First-principles data

sinoite (disilicon dinitride oxide), F_O, net spin 0 μB at charge +1 and 1 μB at charge 0 | HISS (remark: one charge is never the lowest (negative U); one vibration describes it poorly; from an extrapolated curve; such barriers missed their lab check, and real ones can be far lower) | classical electron trapping barrier from configuration-coordinate potential energy curves, defect charge +1 before capture: 0.15 eV | activation barrier for capture of an electron at charge +1, Marcus model: 0.03 eV | Marcus barrier height for hole trapping at the defect with charge 0: 0.34 eV